Computed values

Task: estimate the HSE06 ΔSCF on r2SCAN+rVV10 geometries result for a Hf atom (bonded to 4 N, and to 2 F of the surface) of intact adsorbed Hf(NMe2)4 on fluorinated monoclinic HfO2(-111), with 18.3 F per nm² (coverage 0.76 per nm²) (remark: not checked against measurements; the surface is metastable, as it has a lower form; a bond of the surface opens; less sure for a transition metal in a compound).
Answer: ΔBE(Hf 4f7/2) vs. Hf bound to 4 N in Hf(NMe2)4(g) 2.97 eV